Compound, Case, Method, Remark, Result
bare (110)-oriented molybdenum surface, "surface Mo atom (bonded to 10 Mo, and to 2 C of the adsorbate; level with the adsorbate-free surface's top heavy atom; one of 2 alike) beside intact adsorbed HfCp(NMe2)3, θ = 0.89 nm⁻²", PBEsol ΔSCF on r²SCAN+rVV10 geometries, "its lab check passed, but had no case like this; partly dissociated, with a bond stretched by over 18%", "Mo 3d5/2 binding energy (referenced to the Fermi level, calibrated to one measured line) 227.60 eV; Mo 3d5/2 relative binding energy (substrate line set to zero) -0.30 eV"
amorphous HfO2 with a surface fluorine density of 6.7 nm⁻², "Mo atom (bonded to 6 F, and to O of the surface) of intact adsorbed MoF6, θ = 0.84 nm⁻²", r²SCAN ΔSCF on r²SCAN+rVV10 geometries, "its lab check passed, but had no case like this; one small patch, and a learned potential made the glass; the surface is metastable, as it has a lower form; its calibration, in a metal, may not carry over; a bond of the surface opens; less sure, as electrons probably drifted into a level that the hole pulls down; functionals disagree widely; less sure for a transition metal in a compound", BE(Mo 3d5/2) relative to E_vac of the surface prior to adsorption (single-line experimental calibration) 240.22 eV
bare (111)-oriented silver surface, "Mo atom (in Cl4Mo; bonded to 4 Cl, and to 2 Ag of the surface) of the adsorbed product of the step MoCl5 → MoCl4* + Cl*, θ = 0.87 nm⁻²", RPBE ΔSCF on r²SCAN+rVV10 geometries, "its lab check passed, but had no case like this; may be in another magnetic state; its calibration, in a metal, may not carry over; the product may have lower forms; less sure for a transition metal in a compound", "Mo 3d5/2 binding energy (referenced to the Fermi level, calibrated to one measured line) 227.02 eV"
hexagonal La2O3(0001) hydroxylated to 10.0 OH groups/nm², "Mo atom (bonded to 2 O and 2 Cl, and to 2 O of the surface) of intact adsorbed MoO2Cl2, θ = 0.83 nm⁻²", r²SCAN ΔSCF on r²SCAN+rVV10 geometries, "its lab check passed, but had no case like this; one of several forms of this termination; the surface is metastable, as it has a lower form; partly dissociated, with a bond stretched by over 18%; its calibration, in a metal, may not carry over; a bond of the surface opens; a little less sure, as it converged slowly; less sure for a transition metal in a compound", BE(Mo 3d5/2) relative to E_vac of the surface prior to adsorption (single-line experimental calibration) 235.96 eV
"bare Si(100), with buckled dimers (p(2×2))", "Mo atom (in ClMoO2; bonded to 2 O and Cl, and to Si of the surface) of reacted MoO2Cl2 (split into ClMoO2 (on Si) and Cl (on Si)), coverage 0.85 per nm²", r²SCAN ΔSCF on r²SCAN+rVV10 geometries, "its lab check passed, but had no case like this; its calibration, in a metal, may not carry over; other products may be lower; less sure, as electrons probably drifted into a level that the hole pulls down; about the mean of a spin-split line; less sure for a transition metal in a compound", BE(Mo 3d5/2) relative to E_vac of the surface prior to adsorption (single-line experimental calibration) 234.54 eV
α-cristobalite SiO2 (101) with silanol number α_OH = 4.9 nm⁻² (single silanols), "Mo atom (in a molecule with no bond to the surface; bonded to 4 N) of intact adsorbed Mo(NMe2)4, θ = 0.61 nm⁻²", r²SCAN ΔSCF on r²SCAN+rVV10 geometries, "its lab check passed, but had no case like this; its calibration, in a metal, may not carry over; less sure for a transition metal in a compound", BE(Mo 3d5/2) relative to E_vac of the surface prior to adsorption (single-line experimental calibration) 233.72 eV
bare (10-10) face of AlN, "Mo atom (bonded to 6 C) of intact adsorbed Mo(CO)6, θ = 1.08 nm⁻²", r²SCAN ΔSCF on r²SCAN+rVV10 geometries, "its lab check passed, but had no case like this; its calibration, in a metal, may not carry over; a bond of the surface opens; less sure for a transition metal in a compound", BE(Mo 3d5/2) relative to E_vac of the surface prior to adsorption (single-line experimental calibration) 232.30 eV
bare (111)-oriented copper surface, "Mo atom (in Cl2MoO; bonded to O and 2 Cl, and to 4 Cu of the surface) of the adsorbed product of the step MoO2Cl2 → MoOCl2* + O*, θ = 1.14 nm⁻²", r²SCAN ΔSCF on r²SCAN+rVV10 geometries, "its lab check passed, but had no case like this; not fully relaxed in its magnetic state; its calibration, in a metal, may not carry over; the product may have lower forms; less sure for a transition metal in a compound", "Mo 3d5/2 binding energy (referenced to the Fermi level, calibrated to one measured line) 228.93 eV"
bare (111)-oriented aluminum surface, "Mo atom (in C6MoO5; bonded to 6 C) of reacted Mo(CO)6 (split into C6MoO5 (on Al) and O (on Al)), θ = 0.91 nm⁻²", r²SCAN ΔSCF on r²SCAN+rVV10 geometries, "its lab check passed, but had no case like this; its calibration, in a metal, may not carry over; other products may be lower; less sure for a transition metal in a compound", "Mo 3d5/2 binding energy (referenced to the Fermi level, calibrated to one measured line) 227.98 eV"
monoclinic HfO2(010) with molybdenum(110) top and bottom electrodes, Mo atom (bonded to 1 H at 1.78 Å and 10 Mo at 2.69 to 3.15 Å; bonded to the added H; in the electrode's outer plane) at H on O's site (1.8 Å into the monoclinic HfO2(010) from the electrode's outer plane) in a stack, r²SCAN ΔSCF, atoms' shifts narrowly missed their lab check; one small model of the interface; atoms move off their sites, "Mo 3d5/2 BE (vs. E_F, calibrated to one measured line) 227.96 eV; shift in the molybdenum 3d binding energy from its average in the interior of the electrode in the structure without the defect -0.18 eV"
Si0.5Ge0.5(100)-(2×1) with the dangling bond of every dimer atom saturated by one Cl, "Mo atom (in Cl2MoO2; bonded to 2 O and 2 Cl, and to Cl of the surface) of reacted MoO2Cl2 (turned into Cl3MoO2 (with Cl from the slab, on Si)), θ = 0.82 nm⁻²", r²SCAN ΔSCF on r²SCAN+rVV10 geometries, "its lab check passed, but had no case like this; one random arrangement of the alloy; its calibration, in a metal, may not carry over; other products may be lower; less sure, as electrons probably drifted into a level that the hole pulls down; functionals disagree widely; less sure for a transition metal in a compound", BE(Mo 3d5/2) relative to E_vac of the surface prior to adsorption (single-line experimental calibration) 237.01 eV
"hydroxylated β-Ga2O3(010), with 5.8 terminal OH and 5.8 bridging OH per nm²", "Mo atom (in F6Mo; bonded to 6 F, and to O of the surface) of reacted MoF6 (split into F5MoO (with O from the slab, on Ga) and F (on Ga)), coverage 0.73 per nm²", r²SCAN ΔSCF on r²SCAN+rVV10 geometries, "its lab check passed, but had no case like this; its calibration, in a metal, may not carry over; other products may be lower; less sure, as electrons probably drifted into a level that the hole pulls down; functionals disagree widely; less sure for a transition metal in a compound", BE(Mo 3d5/2) relative to E_vac of the surface prior to adsorption (single-line experimental calibration) 239.40 eV